Calculated properties

optB88-vdW//rev-vdW-DF2 gives MoF* + * → Mo* + F* on Mo(110), with * a surface site (remark: this method puts whole depositions too far uphill) a reaction energy (each species adsorbed separately) of 0.13 eV.
optB88-vdW//rev-vdW-DF2 gives CH3C(CH3)N(ads) → CH3C(CH2)N(ads) + H(ads) on NiSi(111) with mixed Ni/Si termination (remark: not checked against measurements) a reaction energy (each species adsorbed separately) of -0.46 eV.
r2SCAN+rVV10 predicts that the reaction Ru(C6H6)(chd) → Ru(chd)* + C6H6* (Ru(C6H6)(chd) = (benzene)(1,3-cyclohexadiene)ruthenium) at a full inhibitor layer of aniline (bound by aniline → C6H6N* + ½ H2; 1.9 per nm²) on clean (0001) surface of ruthenium (1.57 nm² cell) (remark: not checked against measurements; a spectator ligand has slipped on or left its metal; the inhibitors move aside, over an unknown barrier) has a reaction energy (from the separated reactants to the adsorbed products) of -0.98 eV.
r2SCAN+rVV10//rev-vdW-DF2 gives *(CH3)2NNH2 + *O → *CH3N(CH2)NH2 + *OH on W(110) (remark: not checked against measurements) a reaction energy (each species adsorbed separately) of 0.34 eV.
HSE06-D3(BJ)//r2SCAN+rVV10 predicts that the reaction C3H9OSi* + H* → C3H10OSi at a full inhibitor layer of (dimethylamino)trimethylsilane (bound by SiMe3(NMe2) + H* → SiC3H9* + C2H7N; 2.0 per nm²) on beta-Si3N4 (0001) with 6.0 OH and 6.0 NH groups per nm² (1.50 nm² cell) (remark: r2SCAN+rVV10 missed its lab check on layers' densities and losses; the product isn't quite the equation's; the slab has a lower form) has a reaction energy (to the separated products) of 4.49 eV.
optB88-vdW//r2SCAN+rVV10 predicts that the reaction Ru(chd)(CO)3 → RuC9H8O3* (in which its Ru-C bond parts; Ru(chd)(CO)3 = tricarbonyl(1,3-cyclohexadiene)ruthenium) on clean (111) surface of platinum (1.07 nm² cell) (remark: not checked against measurements; its electronic state is in doubt) has a reaction energy (from the separated reactants to the adsorbed products) of -2.39 eV.
r2SCAN+rVV10 predicts that the reaction Mo(C6H6)2 → Mo(C6H6)* + C6H6 on amorphous SiO2 surface with an OH density of 4.1 nm⁻² (1.45 nm² cell) (remark: not checked against measurements; a structure isn't fully relaxed; one patch of a glass that a learned potential made; the slab has a lower form) has a reaction energy (from the separated reactants to the separated products) of 2.22 eV.
r2SCAN+rVV10//rev-vdW-DF2 predicts that the reaction cyclo[CH(O)CH2CH2CHCHCH]* + O* → cyclo[CH(O)CH2CHCHCHCH]* + OH* on Rh(111) (remark: not checked against measurements; the slab's lower magnetic state isn't used) has a reaction energy (each species adsorbed separately) of 0.03 eV.
r2SCAN+rVV10//rev-vdW-DF2 predicts that the SiFI2* → SiI2* + F* step on the Si-terminated RhSi(011) slab (MnP prototype, axes b < a < c) (remark: not checked against measurements) has a reaction energy (each species adsorbed separately) of -0.53 eV.
optB88-vdW//rev-vdW-DF2 gives the surface reaction CH3NHCH* → CH3NHC* + H* on the Ni-terminated δ-Ni2Si(100) surface (axes b < a < c) (remark: not checked against measurements) a reaction energy (each species adsorbed separately) of 0.49 eV.
HSE06-D3(BJ)//r2SCAN+rVV10 gives the reaction Ru(EtCp)2 → C14H17Ru* + H* (by C-H scission; Ru(EtCp)2 = bis(ethylcyclopentadienyl)ruthenium) on model native oxide of Mo: a-MoO3, 4.1 OH nm⁻² (1.46 nm² cell) (remark: not checked against measurements; its electronic state is in doubt; one patch of a glass that a learned potential made) a reaction energy (from the separated reactants to the adsorbed products) of -1.79 eV.
r2SCAN+rVV10 predicts that the reaction Ru(tmm)(CO)3 → Ru(tmm)(CO)2* + CO* (Ru(tmm)(CO)3 = tricarbonyl(trimethylenemethane)ruthenium) at a full inhibitor layer of bis(dimethylamino)dimethylsilane (bound by SiMe2(NMe2)2 → SiC6H17N2* + ½ H2; 0.7 per nm²) on clean (0001) surface of cobalt (1.47 nm² cell) (remark: not checked against measurements) has a reaction energy (from the separated reactants to the adsorbed products) of -2.68 eV.
r2SCAN+rVV10//rev-vdW-DF2 predicts that Ta(CH3)3Cl2* + AlI3* → Ta(CH3)3Cl* + AlClI3* on Al3Ta(110) (Al termination) (remark: this method puts whole depositions too far uphill; an adsorbed state has a lower form, perhaps behind a barrier; a bond is so stretched that an adsorbate may be little more than its pieces) has a reaction energy (each species adsorbed separately) of -1.18 eV.
rev-vdW-DF2//r2SCAN+rVV10 predicts that the reaction O-H* + O-Hf(NMe2)3* → (O)2Hf(NMe2)2* + HNMe2 (later ligand exchange; following O-H* + Hf(NMe2)4 → O-Hf(NMe2)3* + HNMe2; the grafted Hf is bonded to two O and one OH of the surface) on hydroxylated monoclinic ZrO2(001) surface with a bridging OH density of 7.5 nm⁻² (1.07 nm² cell) (remark: not checked against measurements) has a reaction energy (to the separated products, at the best site found) of 0.43 eV.
rev-vdW-DF2//r2SCAN+rVV10 predicts that the etch step (*Si)2(*SiH)CH + H2O2(g) → (*Si)2CH(OH) + *SiH(OH) (H2O2 breaking the C-Si dimer bond; C in place of the reacting Si atom) on Si(100)(2×1)-H, one H atop each dimer atom (1.18 nm² cell) (remark: not checked against measurements) has a reaction energy (from the separated reactants to the product) of -3.82 eV.
RPBE//rev-vdW-DF2 gives the reaction SiClI* → SiCl* + I* on Si-terminated hexagonal MoSi2(10-11) (remark: not checked against measurements; the surface itself rearranges) a reaction energy (each species adsorbed separately) of -0.55 eV.
rev-vdW-DF2 gives the reaction CH3OH* → CH3* + OH* on Ir(111) precovered with 1.9 (EtCp) per nm² (1.61 nm² cell) (remark: not checked against measurements) a reaction energy (each species adsorbed separately) of -0.11 eV.
HSE06-D3(BJ)//r2SCAN+rVV10 gives the reaction OH* + H* → H2O(g) (recombinative desorption) at two neighbouring top atoms (Ga-OH and Ga-H) on H-precovered GaN(0001), reaction site excepted (H on three top atoms in four, 1.05 nm² cell) (remark: not checked against measurements) a reaction energy (to the separated products) of 2.87 eV, a reaction energy (to the adsorbed products, before desorption) of 1.62 eV and a desorption energy of the gaseous product of 1.25 eV.
r2SCAN+rVV10//rev-vdW-DF2 gives the reaction SiH2Cl* → SiHCl* + H* on Si-terminated C54-TiSi2(111) (remark: not checked against measurements) a reaction energy (each species adsorbed separately) of -0.31 eV.
rev-vdW-DF2 predicts that splitting of CH3C(O)NC* into co-products CH3CO* and CN* on the (111) face of copper (remark: not checked against measurements) has a reaction energy (each species adsorbed separately) of 0.49 eV.
RPBE//rev-vdW-DF2 gives Mo(NH)(OH)* + H* → Mo(NH)* + H2O* on the Mo/N-terminated β-Mo2N(001) surface (remark: this method puts whole depositions too far uphill; the program warned about an electronic state) a reaction energy (each species adsorbed separately) of 1.87 eV.
optB88-vdW//rev-vdW-DF2 predicts that SiClN(CH3)2* → SiN(CH3)2* + Cl* on the Si-terminated NiSi2(111) surface (remark: not checked against measurements) has a reaction energy (each species adsorbed separately) of -0.20 eV.
r2SCAN+rVV10 predicts that the etch step *AlCl + *OH + HCl(g) → *AlCl-Cl + H2O(g) (HCl turning OH into H2O) on chlorinated α-Al2O3(0001), with 5.1 terminal Cl and 5.1 bridging OH per nm² (1.37 nm² cell) (remark: not checked against measurements; the product is barely a minimum) has a reaction energy (from the separated reactants to the adsorbed products, before desorption) of 1.18 eV.
RPBE//r2SCAN+rVV10 predicts that the reaction SiHCl(g) → SiHCl* (addition to dangling bonds; the Si atom bridges the two sites) at the two atoms of one dimer (bare Ge and bare Ge) on otherwise Cl-terminated Si(001)-(2×1) (2.36 nm² cell) (remark: not checked against measurements) has a reaction energy (from the separated reactants to the product) of -1.91 eV.